Computed values

Task: estimate the PET-OMat-S+D3(BJ) (machine-learned potential) result for KRbSb2S4 (C2) ((001)-plane biaxial strain: +1.6%) (remark: without LO-TO splitting).
Answer: highest optical phonon frequency at Γ 328 cm^-1

Task: estimate the GGA-PBEsol result for VTaMo2C4 (R-3m) (remark: without LO-TO splitting).
Answer: highest optical phonon frequency at Γ 698 cm^-1

Task: estimate the GGA-PBEsol result for Pd3Sc2Ca (P4/mmm) (same cell size and shape as CaSc2Ni3) (remark: without LO-TO splitting).
Answer: highest optical phonon frequency at Γ 288 cm^-1

Q: What does DFT-LDA give for F (Fmmm) (pressure: 2 GPa) (remark: without LO-TO splitting)?
A: The highest optical phonon frequency at Γ is 967 cm^-1.

Task: estimate the PET-OMat-S (machine-learned potential) result for VTiZr2N4 (P3m1) (remark: without LO-TO splitting).
Answer: highest optical phonon frequency at Γ 672 cm^-1

Q: What does PET-OMAD-S+D3(BJ) (machine-learned potential) give for C3FN (P21/m) (remark: without LO-TO splitting)?
A: The highest optical phonon frequency at Γ is 2415 cm^-1.

Task: estimate the GGA-PBEsol result for VSrNO2 (Ima2) (same cell size and shape as SrNbNO2) (remark: without LO-TO splitting).
Answer: highest optical phonon frequency at Γ 905 cm^-1

Task: estimate the r²SCAN result for Pd4Mn4Ge (I4/mmm) (same cell size and shape as Ag4Pd4Ge) (remark: without LO-TO splitting).
Answer: highest optical phonon frequency at Γ 228 cm^-1